Computed values

Compound	Symmetry	Case	Functional	Result
pyrite-type rhodium dioxide(110) surface	-	6.8 Å film	DFT (PBEsol)	density of states N(E) averaged over approximately EF ± 0.2 eV 0.663 states/eV per atom
Co₃Al₂B₂(100) surface	#65	5.8 Å film	r2SCAN meta-GGA	maximum atom-resolved spin moment 1.659 Bohr magnetons